Computed values

| Compound | Space group | Method | Remark | mh* (harmonic average over directions) [m_e] |
|---|---|---|---|---|
| CsAg2TlCl4 | P2/m | PBEsol | doubtful | 1.202 |